Calculated properties

crystal & symmetry & system & functional & result \\
\hline
Sn₅Si₃ & Cm & [010]–[001] shear strain: +0.75% & PET-MAD-S 1.6 (machine-learned potential) & energy relative to the unstrained structure 0.152 meV per atom; τ_shear 0.217 GPa \\
Rb₂Pd₃Se₄ & Fddd & under uniaxial strain of +2% in the [010] direction, other dimensions fixed & DFT-PBEsol & energy relative to the unstrained structure 1.318 meV per atom; σ (uniaxial, tension positive) 0.834 GPa \\
FeCoO₄ & - & free-standing 2D crystal, strained +2% along both in-plane axes & MACE-MPA-0 (machine-learned potential) & energy relative to the unstrained structure 6.475 meV per atom; average in-plane stress σ2D (+ tensile, − compressive) 2.068 N/m \\
cuprite (red copper oxide) & - & uniaxial strain ε = -1.5% along [111] & PBE+U & energy relative to the unstrained structure 0.122 meV per atom; σ (uniaxial, tension positive) -0.184 GPa \\